Computed values

Crystal  Case  Theory  Remark  Result
non-crystalline SiO2 carrying 4.1 OH per nm² of surface  C atom (in a molecule with no bond to the surface; bonded to 3 H and O; one of 3 alike) of intact adsorbed Si(nPr)(OMe)3, coverage 0.69 × 10¹⁴ cm⁻²  HSE06 ΔSCF on r2SCAN+rVV10 geometries  not checked against measurements; one small patch, and a learned potential made the glass; the surface is metastable, as it has a lower form  core-level C 1s binding-energy shift (relative to C bonded to 3 H and O in gaseous Si(nPr)(OMe)3, a mean over 3 such atoms) -0.04 eV
bare (-111) surface of monoclinic HfO2  C atom (in C6H18N3Zr; bonded to 3 H and N; one of 6 alike) of the adsorbed product of the step Zr(NMe2)4 → Zr(NMe2)3* + NMe2*, coverage 0.76 × 10¹⁴ cm⁻²  PBEsol ΔSCF on r2SCAN+rVV10 geometries  not checked against measurements; the product may have lower forms  ΔE_B(C 1s) referenced to the mean of 8 C atoms bonded to 3 H and N in gas-phase TDMAZ -0.14 eV